{"compound": "monoclinic CsTlF2", "space_group": "C2/m, No. 12", "system": "(001) slab, 16.2 Å film", "method": "DFT (r2SCAN)", "VBM depth below vacuum [eV]": 5.79}
{"compound": "CaMn2NAs", "space_group": "Cmcm", "system": "neutral As vacancy, 30-atom cell, from the pure elements", "method": "DFT (PBEsol)", "remark": "doubtful", "formation energy [eV]": 3.63}